First-principles data

Ti5Si3C (P63/mcm) by DFT-r2SCAN -> Tc with μ* = 0.10 4.5 K, Tc with μ* = 0.16 1.9 K
BaNi2Si2 (Cmcm) by DFT-r2SCAN -> Tc with μ* = 0.10 0.00 K, Tc with μ* = 0.16 0.00 K
Ta4CoP (P4/mcc) by DFT-r2SCAN -> Tc with μ* = 0.10 0.53 K, Tc with μ* = 0.16 0.00 K
Sc3CuO (Cmcm) by DFT-r2SCAN -> Tc with μ* = 0.10 2.8 K, Tc with μ* = 0.16 0.86 K
molybdenum borocarbide (Mo2BC) (Cmcm) by DFT-r2SCAN -> Tc with μ* = 0.10 11 K, Tc with μ* = 0.16 7.3 K
Zr6CoAs2 (P-62m) by DFT-r2SCAN -> Tc with μ* = 0.10 2.5 K, Tc with μ* = 0.16 0.82 K
Sc5AsS5 (C2/m) by DFT-r2SCAN -> Tc with μ* = 0.10 0.00 K, Tc with μ* = 0.16 0.00 K
hexagonal Mg2Ni by DFT-r2SCAN -> Tc with μ* = 0.10 0.00 K, Tc with μ* = 0.16 0.00 K
L12 LaPb3 by PBEsol + SOC -> Tc with μ* = 0.10 4.3 K, Tc with μ* = 0.16 2.6 K
SrPd2Si2 (I4/mmm) by DFT-r2SCAN -> Tc with μ* = 0.10 3.1 K, Tc with μ* = 0.16 1.2 K
ScTe2 (Immm) by PBEsol + SOC -> Tc with μ* = 0.10 0.60 K, Tc with μ* = 0.16 0.00 K
Mg3PtAu2 (P4/mmm) by DFT-r2SCAN -> Tc with μ* = 0.10 0.00 K, Tc with μ* = 0.16 0.00 K
Ta2Te (P4/nmm) by PBEsol + SOC -> Tc with μ* = 0.10 3.5 K, Tc with μ* = 0.16 1.6 K
TaGa2Al (I-4m2) by PBEsol + SOC -> Tc with μ* = 0.10 0.00 K, Tc with μ* = 0.16 0.00 K
Sr3Pd7B2 (R-3m) by DFT-r2SCAN -> Tc with μ* = 0.10 0.00 K, Tc with μ* = 0.16 0.00 K
Ag3BiSe4 (I-42m) by PBEsol + SOC -> Tc with μ* = 0.10 1.2 K, Tc with μ* = 0.16 0.54 K
SrZr4Se8 (R-3m) by DFT-r2SCAN -> Tc with μ* = 0.10 1.2 K, Tc with μ* = 0.16 0.32 K
LaMg4Cu (P-62m) by DFT-r2SCAN -> Tc with μ* = 0.10 0.20 K, Tc with μ* = 0.16 0.00 K
Ca2CoAl4Ge2 (I4/mmm) by DFT-r2SCAN -> Tc with μ* = 0.10 0.00 K, Tc with μ* = 0.16 0.00 K
LaMg4Ga3 (P4/mmm) by DFT-r2SCAN -> Tc with μ* = 0.10 0.00 K, Tc with μ* = 0.16 0.00 K
PdPt2Sn4 (R-3m) by DFT-r2SCAN -> Tc with μ* = 0.10 0.42 K, Tc with μ* = 0.16 0.00 K
Sc2GaN (R-3m) by DFT-r2SCAN -> Tc with μ* = 0.10 1.9 K, Tc with μ* = 0.16 0.59 K